DFT results

According to r²SCAN ΔSCF on r²SCAN+rVV10 geometries, a C atom (in C8H10O2Ru; bonded to 3 H and C; one of 2 alike) of the adsorbed product of the step Ru(dmbd)(CO)3 → Ru(dmbd)(CO)2* + CO* (dmbd = 2,3-dimethylbutadiene) on bare (110)-oriented tungsten surface (surface coverage 0.88 nm⁻²) (remark: not checked against measurements; the product may have lower forms) has a core-level C 1s binding-energy shift (relative to C bonded to 3 H and C in gaseous Ru(dmbd)(CO)3, after adding the adsorbate-free surface's work function) of -1.46 eV, an initial-state part of the C 1s shift (relative to C bonded to 3 H and C in gaseous Ru(dmbd)(CO)3, after adding the adsorbate-free surface's work function) of 0.36 eV and a final-state (screening) part of the C 1s shift (relative to C bonded to 3 H and C in gaseous Ru(dmbd)(CO)3, after adding the adsorbate-free surface's work function) of -1.82 eV. At the r²SCAN ΔSCF on r²SCAN+rVV10 geometries level, a C atom (in C2H6N; bonded to 3 H and N; one of 2 alike) of the adsorbed product of the step ZrCp(NMe2)3 → Zr(C5H5)(NMe2)2* + NMe2* on clean Ge(100)-p(2×2) surface with asymmetric dimers (surface coverage 0.78 nm⁻²) (remark: not checked against measurements; the product may have lower forms) shows a ΔBE(C 1s) relative to C bound to 3 H and N in CpZr(NMe2)3 vapor of -0.87 eV, an initial-state part of the C 1s shift (relative to C bonded to 3 H and N in gaseous ZrCp(NMe2)3) of 0.77 eV and a ΔBE_fs of C 1s referenced to C bonded to 3 H and N in gaseous ZrCp(NMe2)3 of -1.64 eV. At the r²SCAN ΔSCF on r²SCAN+rVV10 geometries level, a C atom (in C7H5CoO2; bonded to O and Co) of reacted CoCp(CO)2 (turned into C7H7CoNO2 (with NH2 from the slab, on Hf)) on aminated monoclinic HfO2(001) with 3.8 × 10¹⁴ cm⁻² bridging NH2 and 3.8 × 10¹⁴ cm⁻² bridging OH (surface coverage 0.95 nm⁻²) (remark: not checked against measurements; the surface is metastable, as it has a lower form; other products may be lower; less sure, as electrons probably drifted into a level that the hole pulls down) shows a core-level C 1s binding-energy shift (relative to C bonded to O and Co in gaseous CoCp(CO)2) of -2.22 eV and a final-state (screening) part of the C 1s shift (relative to C bonded to O and Co in gaseous CoCp(CO)2) of -1.53 eV. According to HSE06 ΔSCF on r²SCAN+rVV10 geometries, a C atom (in a molecule with no bond to the surface; bonded to 3 H and C; one of 6 alike) of intact adsorbed 2,2,6,6-tetramethyl-3,5-heptanedione (enol) on α-cristobalite SiO2(101) surface with 4.9 single silanol groups per nm² (surface coverage 0.61 nm⁻²) (remark: not checked against measurements) has a core-level C 1s binding-energy shift (relative to C bonded to 3 H and C in gaseous Hthd, a mean over 6 such atoms) of -0.09 eV.